Calculated properties

With DFT-PBEsol, we obtain for the point defect Cd(Ga) in Ba5Ga2Al3Sn (P-6m2) (1 out of 6) a DOS within ~0.4 eV of EF of 0.495 states/eV per atom.